Computed values

- HfTaPdSb$_{3}$ (I2$_{1}$2$_{1}$2$_{1}$): HISS (remark: doubtful) mixing enthalpy with respect to P$\bar{4}$m2 Ta$_{2}$PdSb$_{3}$ and P$\bar{4}$m2 Hf$_{2}$PdSb$_{3}$ 12.16 meV/atom